Simulation summary

At the HSE06+D3(BJ) level, triclinic C₁₀H₁₈Br₂N₄S₂Sn [P-1] (P = 2 GPa) shows a theoretical minimum direct band gap of 4.569 eV.
According to rVV10, trigonal HfMo₂S₈ [P-3m1] has a direction-averaged hole mass m_h (harmonic mean) of 0.700 m₀.
According to DFT-HSE06, tetragonal AuGaS₂ [P4₂/m] has a theoretical energy gap of 4.10 eV.
According to optPBE-vdW, Pd4Cd3Al [I4/mmm] (remark: doubtful) has a bulk modulus K of 116 GPa.
At the PBEsol+SOC level, tetragonal Nb₃MoCo₂Cu₂ [P4mm] shows an electronic DOS in a window of about ±0.2 eV centered on the Fermi energy of 1.031 states/eV per atom.
According to SCAN+rVV10, Hf4Se3S [C2] has a mean atomic volume of 18.3 Å³/atom.
According to rVV10, orthorhombic carbon dioxide [Cmce] has an electron effective mass m* of 0.71 m₀.
According to DFT-PBEsol, trigonal PbMn₂Cl₆ [P-31m] (uniaxial [0001] strain of +2%, laterally clamped) has a max. atomic spin moment m_s of 4.405 Bohr magnetons, an E_MCA (positive: easy axis, negative: easy plane) of -0.042 meV atom⁻¹, a magneto-crystalline anisotropy energy (MAE) per volume (positive values favour an easy axis) of -0.269 MJ/m³, an orbital magnetic moment of the most magnetic element of 0.005 Bohr magnetons, an energy relative to the unstrained structure of 1.080 meV atom⁻¹ and a tension-positive uniaxial stress of 0.872 GPa.
At the DFT-PBEsol level, trigonal ScAlSi₂ [P-3m1] (at the lattice parameters of YAlSi₂) shows an electronic DOS in a window of about ±0.2 eV centered on the Fermi energy of 0.330 states/eV per atom, a Hill shear modulus of 27.27 GPa, a Hill Young's modulus E_H of 70.74 GPa, a second-order elastic constant C11 of 112.9 GPa, a second-order elastic constant C12 of 63.67 GPa and a second-order elastic constant C13 of 30.59 GPa.
At the MACE-MPA-0 (machine-learned potential) level, ThRhP [F-43m] shows a lowest ω_opt(Γ) (< 0 if imaginary) of 66.80 cm^-1.
At the PBEsol+SOC level, monoclinic C₈H₅NiS₅ [P2₁] (P = 1.5 GPa) shows a max. atomic spin moment m_s of 0.343 Bohr magnetons and a maximum absolute m_orb over all atomic sites of 0.021 Bohr magnetons.
At the DFT-HSE06 level, Cd8SSe2Te5 [Pmm2] shows a formation energy of -0.63 eV atom⁻¹.